Q: What does r²SCAN+U give for CoF6K2Li (Immm)?
A: The ∂Eg/∂p is -4.1 meV/GPa, the calculated bandgap volume deformation potential αV is 0.23 eV, the calculated direct band gap deformation potential ∂Eg,dir/∂ln V is 0.22 eV, the logarithmic derivative of the magnetic moment with respect to volume is 0.01 and the hydrostatic bulk modulus is 55.7 GPa.

Task: estimate the r²SCAN+U result for F6MgNi2 (P-31m).
Answer: ∂Eg/∂p 7.1 meV/GPa, calculated bandgap volume deformation potential αV -0.76 eV, calculated direct band gap deformation potential ∂Eg,dir/∂ln V -0.77 eV, logarithmic derivative of the magnetic moment with respect to volume 0.00 and hydrostatic bulk modulus 107 GPa

Experiment gives Ba2CuHgO4 (Hg-1201, P4/mmm) a bulk modulus of 69.4 GPa (optimally doped).
Task: estimate the r²SCAN result for Ba2CuHgO4 (P4/mmm).
Answer: ∂Eg/∂p 4.6 meV/GPa, calculated bandgap volume deformation potential αV -0.33 eV, calculated direct band gap deformation potential ∂Eg,dir/∂ln V -0.17 eV, logarithmic derivative of the magnetic moment with respect to volume 0.13 and hydrostatic bulk modulus 71.1 GPa

In experiments on ZnSiAs2 (I-42d), the pressure slope of the gap is 16 meV/GPa (300 K, absorption).
Q: What does r²SCAN give for chalcopyrite ZnSiAs2 (I-42d)?
A: The ∂Eg/∂p is -24.9 meV/GPa, the calculated bandgap volume deformation potential αV is 1.92 eV, the calculated direct band gap deformation potential ∂Eg,dir/∂ln V is 1.92 eV and the hydrostatic bulk modulus is 77.1 GPa.

Q: What does r²SCAN+U give for Cu5FeO8 (F-43m)?
A: The ∂Eg/∂p is 1.8 meV/GPa, the calculated bandgap volume deformation potential αV is -0.34 eV, the calculated direct band gap deformation potential ∂Eg,dir/∂ln V is -1.14 eV, the logarithmic derivative of the magnetic moment with respect to volume is 0.16 and the hydrostatic bulk modulus is 191 GPa.

Task: estimate the r²SCAN result for F4MoNa2O2 (P2_1/c).
Answer: ∂Eg/∂p 14.3 meV/GPa, calculated bandgap volume deformation potential αV -0.38 eV, calculated direct band gap deformation potential ∂Eg,dir/∂ln V -0.31 eV and hydrostatic bulk modulus 26.3 GPa

Q: What does r²SCAN+rVV10 give for C15H9BrN2O (P-1)?
A: The ∂Eg/∂p is -120 meV/GPa, the calculated bandgap volume deformation potential αV is 1.36 eV, the calculated direct band gap deformation potential ∂Eg,dir/∂ln V is 1.12 eV and the hydrostatic bulk modulus is 11.3 GPa.

Q: What does r²SCAN+rVV10 give for C11H7N5 (Cc)?
A: The ∂Eg/∂p is -90.5 meV/GPa, the calculated bandgap volume deformation potential αV is 1.16 eV, the calculated direct band gap deformation potential ∂Eg,dir/∂ln V is 1.00 eV and the hydrostatic bulk modulus is 12.8 GPa.